Task: estimate the rev-vdW-DF2 result for a 6-atom Ir cluster on monolayer 1T-PtSe2 (unreacted with the surface) (remark: the same calculation in r2SCAN+rVV10 missed its lab check; rests on an intact structure that is metastable against reacting with the surface; the program warned about an electronic state).
Answer: energy of the heaped or upright form less the flat-lying form -0.37 eV

Task: estimate the DFT-PBEsol result for Hf0.5Zr0.5O2 in the monoclinic P21/c phase with cation-site fractions of 3.12% Y and 3.12% Ga and a compensating O-site vacancy fraction of 1.56% (fully relaxed, single Hf15Zr15YGaO63 SQS) (remark: not checked against measurements).
Answer: mean optical permittivity 5.05

Task: estimate the scalar-relativistic MP2 result for the ruthenium–osmium neutral-atom pair in isolation (collision: head-on, energy: CM frame, electronic state: lowest found) (remark: not checked against measurements; lacks spin-orbit coupling, which matters here).
Answer: distance of closest approach (at 30 eV) 1.371 Å and distance of closest approach (at 100 eV) 1.164 Å

Task: estimate the HSE06 on r2SCAN+rVV10 geometries result for B-doped wurtzite AlN with B on 8.33% of cation sites ((0001) film, in-plane biaxial strain -3%, a single quasi-random Al44B4N48 configuration, best (lowest) unconstrained path found for reversing P in 48 f.u.).
Answer: calculated band gap (at the transition state) 5.49 eV